DFT results

- Li2Mg3PaSe6 [C2/m, #12]: r2SCAN conduction-band density-of-states effective mass 6.3 m_e, effective density of states in the conduction band at 300 K 3.9e+20 cm^-3, energy separation to the next conduction band of the same spin 0.00 eV, DOS effective mass m*_DOS (holes) 21 m_e, effective density of states at the valence band edge at 300 K 2.4e+21 cm^-3, energy separation to the next valence band of the same spin 1.60 eV
- Eu3As2S8 [R-3c, #167]: r2SCAN+rVV10 conduction-band density-of-states effective mass 6.2 m_e, effective density of states in the conduction band at 300 K 3.9e+20 cm^-3, energy separation to the next conduction band of the same spin 0.02 eV, energy separation to the next valence band of the same spin 0.00 eV
- CaCr2O(PO4)2 [Pnma]: r2SCAN+U conduction-band density-of-states effective mass 5.7 m_e, effective density of states in the conduction band at 300 K 3.4e+20 cm^-3, energy separation to the next conduction band of the same spin 0.00 eV, absolute energy difference between the majority- and minority-spin conduction band edges 0.84 eV, hole effective mass 10 m_e, DOS effective mass m*_DOS (holes) 9.1 m_e
- rock-salt PbSe: r2SCAN+rVV10 conduction-band density-of-states effective mass 0.40 m_e, effective density of states in the conduction band at 300 K 6.2e+18 cm^-3, energy separation to the next conduction band 1.28 eV, hole effective mass 0.15 m_e, DOS effective mass m*_DOS (holes) 0.36 m_e, effective density of states at the valence band edge at 300 K 5.5e+18 cm^-3; vs lab value: hole mass 0.34 m_e (300 K)
- BaCeTcN4 [P21/m, #11]: r2SCAN conduction-band density-of-states effective mass 2.7 m_e, effective density of states in the conduction band at 300 K 1.1e+20 cm^-3, energy separation to the next conduction band of the same spin 0.19 eV, hole effective mass 15 m_e, DOS effective mass m*_DOS (holes) 10 m_e, effective density of states at the valence band edge at 300 K 8.2e+20 cm^-3
- Ba6Cu3N5 [P42mc, #105]: r2SCAN conduction-band density-of-states effective mass 0.77 m_e, effective density of states in the conduction band at 300 K 1.7e+19 cm^-3, energy separation to the next conduction band 0.05 eV, hole effective mass 2.4 m_e, DOS effective mass m*_DOS (holes) 2.2 m_e, effective density of states at the valence band edge at 300 K 8.1e+19 cm^-3
- CsBe2PuF8 [R32, #155]: r2SCAN conduction-band density-of-states effective mass 47 m_e, effective density of states in the conduction band at 300 K 8e+21 cm^-3, energy separation to the next conduction band of the same spin 0.00 eV, absolute energy difference between the majority- and minority-spin conduction band edges 1.58 eV, DOS effective mass m*_DOS (holes) 31 m_e, effective density of states at the valence band edge at 300 K 4.3e+21 cm^-3
- Ca2BiSbO6 [R-3, #148]: r2SCAN conduction-band density-of-states effective mass 1.3 m_e, effective density of states in the conduction band at 300 K 3.6e+19 cm^-3, energy separation to the next conduction band 1.07 eV, hole effective mass 2.1 m_e, DOS effective mass m*_DOS (holes) 6.3 m_e, effective density of states at the valence band edge at 300 K 4e+20 cm^-3
- C15H14Cl2 [P-1, #2]: r2SCAN+rVV10 conduction-band density-of-states effective mass 6.6 m_e, effective density of states in the conduction band at 300 K 4.2e+20 cm^-3, energy separation to the next conduction band 0.01 eV, hole effective mass 13 m_e, DOS effective mass m*_DOS (holes) 14 m_e, effective density of states at the valence band edge at 300 K 1.3e+21 cm^-3
- CdHF3 [P21/c, #14]: r2SCAN conduction-band density-of-states effective mass 0.47 m_e, effective density of states in the conduction band at 300 K 8e+18 cm^-3, energy separation to the next conduction band 3.19 eV, hole effective mass 12 m_e, DOS effective mass m*_DOS (holes) 13 m_e, effective density of states at the valence band edge at 300 K 1.2e+21 cm^-3
- KTl2GaF6 [Fm-3m]: r2SCAN conduction-band density-of-states effective mass 1.2 m_e, effective density of states in the conduction band at 300 K 3.4e+19 cm^-3, energy separation to the next conduction band 0.97 eV, hole effective mass 1.6 m_e, DOS effective mass m*_DOS (holes) 5.0 m_e, effective density of states at the valence band edge at 300 K 2.8e+20 cm^-3
- triclinic Ag2Mo2O7: r2SCAN conduction-band density-of-states effective mass 6.2 m_e, effective density of states in the conduction band at 300 K 3.9e+20 cm^-3, energy separation to the next conduction band 0.12 eV, hole effective mass 3.4 m_e, DOS effective mass m*_DOS (holes) 6.8 m_e, effective density of states at the valence band edge at 300 K 4.5e+20 cm^-3
- SrCo(PO4)2 [R-3]: r2SCAN+U conduction-band density-of-states effective mass 11 m_e, effective density of states in the conduction band at 300 K 9.5e+20 cm^-3, energy separation to the next conduction band of the same spin 0.23 eV, hole effective mass 4.4 m_e, DOS effective mass m*_DOS (holes) 8.2 m_e, effective density of states at the valence band edge at 300 K 5.9e+20 cm^-3
- UHCl2 [P63/mmc, #194]: r2SCAN+rVV10 conduction-band density-of-states effective mass 2.6 m_e, effective density of states in the conduction band at 300 K 1.1e+20 cm^-3, energy separation to the next conduction band of the same spin 0.00 eV, hole effective mass 26 m_e, DOS effective mass m*_DOS (holes) 19 m_e, effective density of states at the valence band edge at 300 K 2.1e+21 cm^-3
- C3H10BF4N [P21/m, #11]: r2SCAN+rVV10 conduction-band density-of-states effective mass 1.1 m_e, effective density of states in the conduction band at 300 K 2.8e+19 cm^-3, energy separation to the next conduction band 0.88 eV, hole effective mass 22 m_e, DOS effective mass m*_DOS (holes) 13 m_e, effective density of states at the valence band edge at 300 K 1.2e+21 cm^-3
- SrTe2 [Pnma, #62]: r2SCAN+rVV10 conduction-band density-of-states effective mass 1.1 m_e, effective density of states in the conduction band at 300 K 2.8e+19 cm^-3, energy separation to the next conduction band 0.00 eV, hole effective mass 0.45 m_e, DOS effective mass m*_DOS (holes) 1.3 m_e, effective density of states at the valence band edge at 300 K 3.8e+19 cm^-3